First-principles data

| compound | case | functional | remark | indium-115 quadrupole coupling constant eQV_zz/h [MHz] | asymmetry parameter η | Voronoi spin population of the atom [electrons] |
|---|---|---|---|---|---|---|
| bixbyite indium(III) oxide | vacancy-N pair (V_In–N_O), charge +1, spin 1/2, on the In site with 6 O at a mean 2.19 Å, about C1 symmetry, nucleus: In with 5 O at 2.09 to 2.24 Å, 3.45 Å from the atom with the most spin | HSE06 | this charge is never the stable one | -152 | 0.81 | 0.001 |